Simulation summary

Crystal, System, Functional, Remark, Result
"HfO2:Mg (Pca2₁, 3.12% cation-site substitution, 1.56% of O sites vacant for charge balance)", "(001) film, 0% biaxial strain, one Hf31MgO63 SQS, lowest-barrier unconstrained switching path found, 32 f.u.", LDA, not checked against measurements; the path passes a structure below both polar states, switching barrier 33.2 meV per formula unit
wurtzite GaN with Sc on 8.33% of the cation sites, "(0001) film at +3% biaxial strain, one quasi-random Ga44Sc4N48 cell, lowest unconstrained path found for polarization reversal in 48 formula units", HSE06 on r2SCAN+rVV10 geometries, not checked against measurements, switching barrier 89.3 meV per formula unit
wurtzite-structure Al0.75Sc0.25N with 12.5% cation-site occupancy by hafnium and 4.17% charge-compensating metal-site vacancies, "zero stress, single Al28Sc12Hf6N48 SQS, homogeneous polarization switching via the nonpolar h-BN-like phase", PBEsol, not checked against measurements, "switching barrier 45.6 meV per formula unit; energy of the reversed state relative to the start, with the dopants left in place 27.4 meV per formula unit; spontaneous polarization (half the charge switched along c) 85.1 μC/cm²"
wurtzite Al0.75Sc0.25N with 4.17% Gd on the cation sublattice, "unstressed, one Al34Sc12Gd2N48 SQS, +P to −P along the lowest unconstrained path located, 48 f.u. switched", r2SCAN, not checked against measurements, switching barrier 69.3 meV per formula unit